First-principles data

W₃TaGeSi₇ (Cm) was studied in SevenNet-l3i5 (machine-learned potential), where its incompressibility equals 230 GPa. CoPtSi4 (R-3m) was studied in PBE, where its incompressibility equals 161 GPa. WVN₂ (P-6m2) was studied in PET-MAD-S 1.6 (machine-learned potential), where its incompressibility equals 306 GPa. Within MACE-MPA-0 (machine-learned potential), PtCuSn2 (P-3m1) is found to have an incompressibility of 83 GPa. CaMgC2N4 (C2/m) was studied in PBEsol, where its incompressibility equals 87 GPa. Y₂GaScN₄ (Pm) was studied in PBEsol, where its incompressibility equals 124 GPa. PbSiGe2 (R3m) was studied in PET-MAD-S 1.6 (machine-learned potential), where its incompressibility equals 55 GPa. Sn₂HfGeO₈ (P2/m) was studied in SevenNet-l3i5 (machine-learned potential), where its incompressibility equals 189 GPa. Zn₄Te₃Se (P-43m) was studied in Stillinger-Weber (force field), where its incompressibility equals 64 GPa. Within PET-OMAD-S (machine-learned potential), Nb₆B₃C (Amm2) is found to have an incompressibility of 230 GPa. Within PET-OMat-S (machine-learned potential), SnGeSeTe (Cm) (remark: doubtful: the cell is unstable against strain in DFT) is found to have an incompressibility of 29 GPa. Within Stillinger-Weber (force field), ZnCd₃Se₂S₂ (Pmm2) is found to have an incompressibility of 63 GPa. Co₂MnMoP₂ (Pmn2₁) was studied in SevenNet-l3i5 (machine-learned potential), where its incompressibility equals 194 GPa. MoTa₂ (Fmmm) was studied in PET-MAD-S 1.6 (machine-learned potential), where its incompressibility equals 152 GPa. Zn₃HgS₂Se₂ (Amm2) was studied in PET-OMat-S (machine-learned potential), where its incompressibility equals 56 GPa. Within PET-OMat-S (machine-learned potential), FeGeNi₄O₈ (F-43m) (remark: not the ground state) is found to have an incompressibility of 166 GPa.